DFT results

Q: What does DFT-HSE06 give for interstitial O near the interface of Al2SiO5 on GaN(0001) (0.4 Å into the amorphous Al2SiO5 from interface 2, the N face, (000-1), of GaN against Al2SiO5, bonded to 1 H + 1 N at charge 0, bonded to 2 Al at charge -2) (remark: one site in one model; the defect moves or rebonds away from this site)?
A: The net magnetic moment (spin only) in charge state -1 is 1 μB, the d(O–H), shortest bond of the O atom, q = -1 is 0.959 Å, the net atomic charge on the O atom from IAO population analysis, charge state -1 is -0.79 e and the peak single-atom spin from Hirshfeld population analysis, on N, in the -1 charge state is 0.76 μB.

Task: estimate the DFT-HSE06 result for a near-interface Si vacancy with added H at Si2N2O on Si(001) (at a depth of 3.5 Å in the Si from interface 1) (remark: one site in one model; a broken-symmetry spin state).
Answer: net magnetic moment (spin only) in charge state 0 1 μB, d(H–Si), shortest bond of the H atom, q = 0 1.492 Å, net atomic charge on the H atom from IAO population analysis, charge state 0 -0.08 e and peak single-atom spin from Hirshfeld population analysis, on Si, in the 0 charge state 0.58 μB

Task: estimate the DFT-HSE06 result for a Ga vacancy with added H near the interface of Al2O3 on GaN(0001) (3.4 Å into the GaN from interface 1, the Ga face, (0001), of GaN against Al2O3) (remark: one site in one model).
Answer: net magnetic moment (spin only) in charge state 0 2 μB, d(H–N), shortest bond of the H atom, q = 0 1.025 Å, net atomic charge on the H atom from IAO population analysis, charge state 0 0.31 e and peak single-atom spin from Hirshfeld population analysis, on N, in the 0 charge state 0.74 μB

Task: estimate the DFT-HSE06 result for V_O–H complex near the a-ZrO2/a-Al2O3 interface (a-Al2O3 side of interface 1, d = 0.1 Å) (remark: one site in one model; the defect moves or rebonds away from this site).
Answer: net magnetic moment (spin only) in charge state +1 0.00 μB, d(H–Al), shortest bond of the H atom, q = +1 1.637 Å and net atomic charge on the H atom from IAO population analysis, charge state +1 -0.24 e